[r2SCAN meta-GGA] beta-Si3N4 (P6_3/m), silicon-site tin: Bader charge of the Sn atom (defect charge 0) = 2.24 e, Bader charge of the Sn atom (defect charge -2) = 1.20 e
[r2SCAN+rVV10] 2H-MoS2 (P63/mmc), Sn on Mo's site: Bader charge of the Sn atom (defect charge -1) = 1.62 e, Bader charge of the Sn atom (defect charge -2) = 1.64 e